Task: estimate the DFT-PBEsol result for Cu1 Rh2 Ta1 [P4/mmm].
Answer: formation energy from the elements -0.46 eV atom⁻¹

Task: estimate the SevenNet-0 (machine-learned potential) result for Ta3Pd2 [I4/mmm] (+2% biaxial strain in the (001) plane).
Answer: strain energy 5.104 meV atom⁻¹ and mean in-plane stress (negative in compression) 2.405 GPa